Computed values

Formula & Space group & Case & Theory & Remark & ΔH$_{f}$ [eV/atom] \\
\hline
Co$_{4}$AgRu$_{5}$ & P4/mmm, tetragonal & - & DFT-r2SCAN & doubtful & 0.3 \\
Lu4CS3 & Cmmm & - & DFT-r2SCAN & - & -1.9 \\
Mn$_{2}$Pt$_{2}$Ni$_{3}$ & Cmmm, orthorhombic & - & MACE-MPA-0 (machine-learned potential) & - & -0.1 \\
ScInTa$_{2}$O$_{8}$ & P2, monoclinic & - & DFT-r2SCAN & - & -3.1 \\
TiCo$_{2}$CuAlGa & Pmm2, orthorhombic & Pmm2 order with 0% unlike pairs & PET-OMat-S (machine-learned potential) & - & -0.3 \\
Ta$_{7}$Mo & R$\bar{3}$m, rhombohedral & - & PET-OMat-S (machine-learned potential) & - & 0.0 \\
TaRe$_{3}$S$_{5}$Te$_{3}$ & Pm, monoclinic & - & r2SCAN+D3(BJ) & - & -0.5 \\
ZnRhCl$_{6}$ & R$\bar{3}$, rhombohedral & - & DFT-r2SCAN & doubtful: it includes the strain energy of another functional's geometry & -0.8 \\